Calculated properties

At the HSE06 hybrid DFT level, a (100) slab of orthorhombic SrMoO₄ (#63) (7.6 Å thick) shows a computed minimum vertical band gap of 5.891 eV.

At the HSE06 hybrid DFT level, a (112̄0) slab of trigonal CsRbPtC₂ (#156) (8.2 Å thick) shows a computed minimum vertical band gap of 1.425 eV.